Calculated properties

When B on C's site next to Sn on C's site in C (space group Fd-3m) (charge +1, C3v symmetry, atom: the defect's B, with 3 C and 1 Sn as neighbours) is calculated with HSE06 at r2SCAN's lattice, the single-atom (Einstein) wavenumber (stiffest axis, with all other atoms held) is 1001 cm-1.
When B on Al's site next to a vacancy of N in wurtzite AlN (space group P63mc) (charge +1, Cs symmetry, atom: the defect's B, with 3 N as neighbours) is calculated with DFT (r2SCAN), the single-atom (Einstein) wavenumber (stiffest axis, with all other atoms held) is 808 cm-1, the single-atom (Einstein) wavenumber (middle axis, with all other atoms held) is 805 cm-1 and the single-atom (Einstein) wavenumber (softest axis, with all other atoms held) is 632 cm-1.
We ran DFT (r2SCAN) on the Sc_Hf–H_i pair in ferroelectric orthorhombic hafnium oxide (charge -2, C1 symmetry, atom: the defect's H, with 2 Hf and 5 O as neighbours) and found that its single-atom (Einstein) wavenumber (stiffest axis, with all other atoms held) is 1554 cm-1, its single-atom (Einstein) wavenumber (middle axis, with all other atoms held) is 1352 cm-1 and its single-atom (Einstein) wavenumber (softest axis, with all other atoms held) is 1064 cm-1.
When Si_Ga in gallium phosphide (charge +1, Td symmetry, atom: the defect's Si, with 4 P as neighbours) is calculated with DFT (r2SCAN), the single-atom (Einstein) wavenumber (stiffest axis, with all other atoms held) is 370 cm-1, the single-atom (Einstein) wavenumber (middle axis, with all other atoms held) is 370 cm-1 and the single-atom (Einstein) wavenumber (softest axis, with all other atoms held) is 370 cm-1.
We ran DFT (r2SCAN) on C on Al's site next to a vacancy of Al in α-Al2O3 (space group R-3c) (charge +2, C1 but nearly C3 symmetry, atom: the defect's C, with 3 O as neighbours) (remark: the ground state's spin is unsure; a nearby empty level may soften the modes too much) and found that its single-atom (Einstein) wavenumber (stiffest axis, with all other atoms held) is 1286 cm-1, its single-atom (Einstein) wavenumber (middle axis, with all other atoms held) is 1278 cm-1 and its single-atom (Einstein) wavenumber (softest axis, with all other atoms held) is 714 cm-1.
We ran DFT (r2SCAN) on the S_C–S_C pair in 4H-silicon carbide (4H polytype, charge +1, Cs symmetry, atom: the defect's S, with 4 Si as neighbours) and found that its single-atom (Einstein) wavenumber (stiffest axis, with all other atoms held) is 417 cm-1, its single-atom (Einstein) wavenumber (middle axis, with all other atoms held) is 403 cm-1 and its single-atom (Einstein) wavenumber (softest axis, with all other atoms held) is 381 cm-1.
We ran DFT (r2SCAN) on the C_O–La_Hf pair in ordered Hf0.5Zr0.5O2 (space group Pc, monoclinic) (polar orthorhombic phase, Hf and Zr in alternate (001) planes, charge -1, at a 4-fold site of O, C1 symmetry, atom: the defect's C, with 1 O, 2 Zr, 1 Hf and 1 La as neighbours) and found that its single-atom (Einstein) wavenumber (stiffest axis, with all other atoms held) is 823 cm-1, its single-atom (Einstein) wavenumber (middle axis, with all other atoms held) is 599 cm-1 and its single-atom (Einstein) wavenumber (softest axis, with all other atoms held) is 507 cm-1.
We ran DFT (r2SCAN) on the Si_Y–H_i pair in bixbyite yttrium oxide (charge +2, C1 symmetry, atom: the defect's H, with 1 O and 3 Y as neighbours) and found that its single-atom (Einstein) wavenumber (stiffest axis, with all other atoms held) is 3203 cm-1, its single-atom (Einstein) wavenumber (middle axis, with all other atoms held) is 925 cm-1 and its single-atom (Einstein) wavenumber (softest axis, with all other atoms held) is 886 cm-1.